Computed values

(2×1) dimer reconstruction of silicon (100) bearing one chemisorbed hydrogen atom on each dimer atom, reaction Si-H* + ZrCl4 → Si-Cl* + ZrHCl3 (ligand's swap with surface hydrogen), simulation cell of area 1.18 nm² by transition-state theory on r²SCAN+rVV10 (remark: not checked against measurements; the products lie above the transition state) → log10 of the reaction rate per free site (s⁻¹) from the gas phase at 1 Torr and 100 °C -8.8, log10 of the reaction rate per free site (s⁻¹) from the gas phase at 1 Torr and 200 °C -6.8, log10 of the reaction rate per free site (s⁻¹) from the gas phase at 1 Torr and 300 °C -5.5, log10 of the reaction rate per free site (s⁻¹) from the gas phase at 1 Torr and 400 °C -4.5, decadic logarithm of the unimolecular rate constant (s⁻¹) for reaction of the adsorbed complex at 100 °C -3.1, decadic logarithm of the unimolecular rate constant (s⁻¹) for reaction of the adsorbed complex at 200 °C 0.1
bare (10-10) face of GaN, Cl atom (bonded to Ga of the surface) of reacted SiH2Cl2 (split into ClH2Si (on Ga and N) and Cl (on Ga)), surface coverage 1.01 nm⁻² by HSE06 ΔSCF on r²SCAN+rVV10 geometries (remark: its lab check passed, but had no case like this; other products may be lower) → BE(Cl 2p3/2) relative to E_vac of the surface prior to adsorption (single-line experimental calibration) 203.69 eV
step NH3* + O* → NH2* + OH* on Al3Ta(110) with Al termination by rev-vdW-DF2 (remark: not checked against measurements) → ΔE_r (each adsorbed species calculated separately) -0.24 eV
ZrO2 (polar orthorhombic Pca2₁) doped with Ba on 3.12% of the cation sublattice and charge-balanced by vacancies on 1.56% of O sites, Zr31BaO63 SQS (one configuration), (111) film strained biaxially by -2%, collective polarization reversal, anions crossing the cation planes, Pbcm-mediated by LDA (remark: the same calculation in r2SCAN+rVV10 missed its lab check; real films switch at far lower fields) → intrinsic switching field from the maximum slope of the energy path, forward 14.6 MV/cm, intrinsic coercive field from the maximum slope of the switching path, backward 18.0 MV/cm
low-density amorphous InGaZnO4 (5.24 g/cm³), In atom (bonded to 5 O; 3.84 Å from the defect) at interstitial H (charge +1; as a hydroxyl; nearest metals Zn at 2.7 Å, Zn at 2.7 Å, Zn at 2.7 Å, Zn at 3.5 Å and In at 3.8 Å) by r2SCAN (remark: not checked against measurements; a learned potential made the glass; without the cell's charged background, about 0.2 eV higher per unit of positive charge; with the core hole its sign may differ) → initial-state ΔBE(In 1s) vs. the In mean in the defect-free film 0.08 eV, In 1s binding energy shift without final-state effects, relative to the same atom in the absence of the defect 0.01 eV
BaCu in P63/mmc, r2SCAN-relaxed structure by r2SCAN (remark: without dispersion, so weakly bound layers or chains may lie too far apart) → a-axis ρ₀λ figure of merit in the constant-mean-free-path approximation 31.3 ×10⁻¹⁶ Ω m², ρ₀λ product along c (constant mean free path approximation) 33.3 ×10⁻¹⁶ Ω m², ρλ (constant λ, from direction-averaged σ) 32.0 ×10⁻¹⁶ Ω m²
the gas-phase silylation GeCl4 + SiH4 → GeCl3SiH3 + HCl by ωB97X-D3(BJ) → reaction entropy change ΔS at 298 K and a pressure of 1 bar 21.9 J/(mol K), ΣZPE(products) − ΣZPE(reactants) -2.1 kJ/mol
B at the Σ3 (112)[1-10] coherent twin boundary in bcc Mo, interstitial dopant, areal concentration 2.74×10¹⁸ m⁻² by r2SCAN → minimum B–Mo separation 2.09 Å, net Bader charge of the B solute atom -1.14 e, Δδ_n (normal expansion, relative to clean GB) 0.17 Å
O-covered TiN(100) surface with N/Ti termination (atomic O adlayer), A = 1.07 nm² by r²SCAN+rVV10//rev-vdW-DF2 (remark: not checked against measurements; the surface itself rearranges; may be far too high, as forms that rebuild the surface were set aside) → average formation energy per adsorbed species at 11.2 per square nanometre, relative to O2 in the gas phase -2.11 eV
InAs in F-43m, tin replacing arsenic at the intrinsic stacking fault on the (111) plane, defect charge of -1 by r²SCAN (VASP) → QTAIM charge of Sn in the site adjacent to the fault plane -0.2 e, minimum Sn–In separation for the site nearest the fault plane 2.724 Å, off-center displacement of Sn at the site closest to the fault plane 0.01 Å, tin Bader net charge away from the fault (bulk-like site) -0.2 e, shortest Sn–In bond length far from the fault 2.722 Å, off-center displacement of Sn far from the fault 0.00 Å
pristine W(110), reaction MoCp2H2 → MoH(C5H5)2* + H* (MoCp2H2 = bis(cyclopentadienyl)dihydridomolybdenum) at a full inhibitor layer of butanethiol (bound by BuSH → C4H9* + S* + ½ H2; 2.7 per nm²), in-plane cell area 1.48 nm², pressure of the gas 10 Pa by transition-state theory on optB88-vdW//r²SCAN+rVV10 (remark: not checked against measurements; a spectator ligand has slipped on or left its metal; an unconfirmed saddle; the inhibitors move aside, over an unknown barrier; the top may be a constrained point on the way into the layer; with estimated vibrations) → Arrhenius activation energy E_a with the adsorbed state as initial state, T = 250 °C 0.47 eV, lg(k/s⁻¹) for the reaction starting from the adsorbed state, 250 °C 7.7, common logarithm of the rate coefficient for the reverse process (per second) at 250 °C 7.3, log10 of the reactive sticking probability at 250 °C -2.4
GaAs in F-43m, struck As lattice atom, E_PKA = 22.6 eV, one run, T = 0 K, 144 atoms, CN = 4 (Ga), initial velocity along [-0.2 -1 -0.57], 29° off the PKA→bonded neighbor vector, impact parameter b = 1.2 Å to Ga 2.1 Å ahead by r²SCAN molecular dynamics → potential energy relative to the perfect crystal at 5.76 fs 1.29 eV, potential energy relative to the perfect crystal at 8.83 fs 3.21 eV, potential energy relative to the perfect crystal at 12.08 fs 5.95 eV, potential energy relative to the perfect crystal at 17.65 fs 8.37 eV, potential energy relative to the perfect crystal at 26.4 fs 5.70 eV, potential energy relative to the perfect crystal at 40.6 fs 8.37 eV
O diffusion into the Al/Ir-terminated IrAl(110) surface, O_ads → O_sub for the weakest-bound of 5 adatoms per cell (9.8 atoms nm⁻²), minimum-energy sites, subsurface site taken within the first 2.15 Å, coadsorbates staying on the surface by rev-vdW-DF2 (remark: not checked against measurements; the saddle leads to a state with another adatom moved) → overall activation barrier E_a (not ZPE-corrected) 1.96 eV, ΔE_ZPE (transition state minus initial state) 0 eV, pre-exp. factor (300 °C) 4e+12 s⁻¹
amorphous 1:1:2 indium-gallium-zinc oxide, O atom (neighbours Zn at 1.86 Å (which has 3 O), Zn at 2.06 Å (5 O), Zn at 2.08 Å (4 O), Zn at 2.18 Å (4 O); 3.28 Å from the defect) at an O vacancy (charge +1; the missing O was bonded to 2 In and 2 Zn; nearest metals Zn at 2.0 Å, In at 2.1 Å, In at 2.3 Å, Zn at 2.5 Å and In at 3.2 Å) by HSE06 on r²SCAN geometries (remark: a learned potential made the glass; this form is never the stable one in HSE06) → atomic s spin population ρ_s in the PAW sphere 0.003 electrons, atomic p spin population (PAW sphere) 0.033 electrons
saddle point for the gas-phase WOCl4 + Al(C2H5)3 → WO(C2H5)Cl3 + Al(C2H5)2Cl ligand-exchange reaction, S = 0 pathway by ωB97X-D3(BJ) → magnitude of the imaginary vibrational frequency 82 1/cm, net charge of the first reactant fragment from Hirshfeld population analysis -0.06 e
formation of dissolved [Ni(S2O3)(H2O)5] from [Ni(H2O)6]²⁺ and S2O3²⁻ in water with release of H2O, ligand, in any protonation state: thiosulfate by ωB97M-V/C-PCM//B3LYP-D4 with no outer waters (remark: the same calculation in ωB97M-V/SMD missed its lab check) → log10 of the stability constant at 25 °C 15.0
diamond-cubic Ge, iridium substitutional, total spin moment of 1 μB in the 0 charge state and 0 μB in the -1 charge state by DD-r²SCAN (remark: the spin is unsure; such values missed their lab check) → spectral width of the emission at T = 0 K (h⁺ capture, initial q = -1) 0.10 eV
interstitial O in a non-crystalline In-Ga-Zn mixed oxide (In:Ga:Zn = 2:1:3 by moles of metal), at a site where it rests at charge 0 as a peroxide ion, with O bonded to Zn at 2.14 Å, In at 2.27 Å, In at 2.34 Å, and O bonded to Zn at 2.06 Å, Zn at 2.07 Å, Ga at 2.23 Å by HSE06 (relaxed in HSE06) (remark: a learned potential made the glass; not checked against measurements, and a related check on crystals missed; one site in one model) → (0/-) charge transition level below the CBM -0.33 eV, (0/-) charge transition level above the VBM 2.57 eV
Si-terminated NiSi2(111) surface with one Si atom at 1.4 Å depth replaced by Ni by rev-vdW-DF2 → vertical position of Ni above the clean surface's outermost atoms -1.57 Å, off-site relaxation distance of nickel 0.13 Å, distance from the Ni atom to its nearest Ni neighbor 2.45 Å, Ni–Si NN distance 2.47 Å, partial charge on Ni from Bader analysis -0.17 e, largest atomic displacement in the host lattice 0.21 Å
perovskite CaTiO3 with 3 La for Ca and 3 Al for Ti in 8 formula units, one quasi-random cell, stress-free, space group P1, pseudocubic axes a ≤ b ≤ c, single domain at 0 K and fixed strain by r²SCAN+rVV10 with PBEsol's Born charges and ε∞ (remark: this method missed its lab check; the perovskite cell's tilts and polarity may come from its cation order; the cell is polar, so this may be a frozen ferroelectric's response; r2SCAN+rVV10 overestimates undoped CaTiO3's permittivity) → dielectric constant along a between fields of ±1 MV/cm 66.4, induced dipole moment per unit volume along a at 1 MV/cm (stiffer bias polarity) 5.71 μC/cm2, ESD at 1 MV/cm along a (stiffer bias polarity) 2.75 J/cm³, change in a-axis polarization from 0 to 1 MV/cm for the field polarity with the larger response 5.88 μC/cm2, dielectric energy density under 1 MV/cm applied in the more polarizable sense along a 2.85 J/cm³
electron-attachment-induced fragmentation of vapor-phase SnBr3I into SnBr2I⁻ and neutral Br by ωB97M-V//ωB97X-D3(BJ) (remark: not checked against measurements) → thermochemical onset at 0 K -1.12 eV
gas-phase dissociative electron attachment e⁻ + Hf(OiPr)4 → Hf(OiPr)3⁻ + OiPr by r²SCAN-D4//ωB97X-D3(BJ) (remark: not checked against measurements) → thermochemical onset at 0 K 4.73 eV
α-quartz SiO2 in P3221, P on Si's site next to a vacancy of O, charge -1, atom: Si with 4 O at 1.63 to 1.88 Å and 1 P at 2.33 Å, 1.2 Å from the defect by HSE06 ΔSCF on r²SCAN geometries (remark: such values missed their lab check; the frozen core may make Si's shifts 10 to 20% too large) → Si 2p core-level shift (CLS) referenced to the ideal bulk crystal -1.77 eV
gas-phase reaction Ag(hfac)(PMe3) → Ag(hfac) + PMe3, hfac: hexafluoroacetylacetonato by a collision-limit estimate on ωB97M-V//PBE0-D3(BJ) (remark: not checked against measurements) → log10(k∞,max/s⁻¹) at 200 °C 0.2, log10(k∞,max/s⁻¹) at 300 °C 3.3, log10(k∞,max/s⁻¹) at 400 °C 5.5
Rh_5 on clean TaC(100), adsorption only, no surface reaction by r²SCAN+rVV10 (remark: this method missed its lab check; a larger cell may hold a lower, longer shape) → energy of the heaped or upright form less the flat-lying form 0.19 eV
O in place of C in the a-HfO2 stack between Ti3AlC(001) electrodes, 2.0 Å into the electrode, measured from interface 1, bonded to 6×Ti, 7.2×10¹³/cm² by r2SCAN (remark: one site in one model) → shortest bond length of the O atom, to Ti 2.06 Å, Bader charge of the O atom -1.54 e
reaction H2* → 2 H* on Si-terminated CoSi2(111) precovered with 8.1 Cl per nm², A = 1.12 nm² by harmonic transition-state theory on rev-vdW-DF2 (remark: this method missed its lab check on clean surfaces' barriers; the surface itself rearranges; DFT didn't follow the whole path) → log10 k_fwd (s⁻¹) at 200 °C -0.7, log10 k_fwd (s⁻¹) at 300 °C 1.2, log10 k_fwd (s⁻¹) at 400 °C 2.6, lg(k_rev/s⁻¹) at 300 °C, site-normalised, unit coverages 1.3, decadic logarithm of the reactive sticking coefficient at 300 °C in the absence of blocking by the layer -10.5
O in place of N in the a-Al2O3 stack between TiN(001) electrodes, 4.2 Å into the electrode, measured from interface 1, bonded to 6×Ti, 8.6×10¹³/cm² by PBEsol (remark: one site in one model) → Bader charge of the O atom -1.40 e
Nb on Al's site in a stack of amorphous Al2O3 between Mo(110) electrodes with 6.2 more O per nm², 2.1 Å from the electrode's outer plane at interface 1, at a site bonded to 5 O, 8.9×10¹³ per cm² by HSE06 (remark: one site in one model; a hybrid's energy for a metal is a doubtful reference; not checked against measurements) → formation energy at the electrode's Fermi level (against bcc Nb and fcc Al) 1.41 eV
wurtzite Al0.75Sc0.25N containing 2.08 at.% indium relative to total cations, zero stress, single Al35Sc12InN48 SQS, monodomain state by PBEsol (remark: not checked against measurements) → stiffness matrix element C11 308 GPa, stiffness matrix element C12 143 GPa, stiffness matrix element C13 127 GPa, stiffness matrix element C33 229 GPa, stiffness matrix element C44 96 GPa
conversion of the ring species cyclo[CH(CH3)CH2CH2CH2CH2]* to cyclo[C(CH3)CH2CH2CH2CH2]* with release of H* onto Ir(111) by r²SCAN+rVV10//rev-vdW-DF2 (remark: the same calculation in rev-vdW-DF2 missed its lab check) → activation barrier relative to the adsorbed reactant 0.73 eV, apparent activation barrier, referenced to the gas-phase reactant -0.27 eV
gaseous Ir(PF3)2, name: bis(trifluorophosphine)iridium by ωB97X-D3(BJ) → q_Hirshfeld(Ir) -0.07 e, Hirshfeld charge on each trifluorophosphine ligand 0.04 e, Ir Hirshfeld spin population 0.68, Hirshfeld spin population on each trifluorophosphine ligand 0.17